Calculated properties

formula	space group	system	functional	remark	result
ZrTaIr2	P4/mmm	(110) surface, 6.3 Å film	optB88-vdW	-	work function 3.80 eV
Hg2Mg7ZnSe2Te8	Cm	-	PET-OMat-S (machine-learned potential)	-	transverse speed of sound in a polycrystal 1.708 km/s; elastic Debye temperature 177.9 K
ordered Hf0.5Ti1.5CAs	P3m1, trigonal	-	PBEsol	-	formation energy -0.98 eV/atom
Pd5Ag2Te	I4mm, tetragonal	neutral Ag_Pd (12-fold site), 32-atom cell, from the pure elements	r2SCAN	-	formation energy 0.33 eV
TiPd	P4/mmm, tetragonal	-	r2SCAN	-	formation energy -0.53 eV/atom
CrZn7Ir	Imm2, orthorhombic	-	r2SCAN	-	mean distance from Zn to its 12 nearest neighbours 2.710 Å
Zr2Pt2Ga	C2/c, monoclinic	(010) facet, 11.2 Å film	r2SCAN+SOC	-	density of states within about 0.2 eV of the Fermi level 0.729 states/eV per atom
Ba3Ti2S7	I4/mmm, tetragonal	neutral V_Ba (9-fold site), 24-atom cell	PBEsol	-	density of states within about 0.4 eV of the Fermi level 0.444 states/eV per atom
Mg4AgGa5	P4/mmm	(101) surface, 6.0 Å film	HSE06	doubtful	density of states within about 0.2 eV of the Fermi level 0.265 states/eV per atom
In5GaAlP7	R3m	-	HSE06	-	computed widest gap near the Fermi level 1.458 eV; computed gap between filled and empty levels 1.458 eV
Co3Ga3Ge	R-3m, rhombohedral	-	HSE06	-	density of states within about 0.4 eV of the Fermi level 0.265 states/eV per atom; spin polarisation near the Fermi level 16.53 %; largest spin moment on one atom 0.797 μB
Sc3Rh4Zn	R-3m, rhombohedral	(10-10) facet, 5.1 Å film	HISS	-	density of states within about 0.2 eV of the Fermi level 0.395 states/eV per atom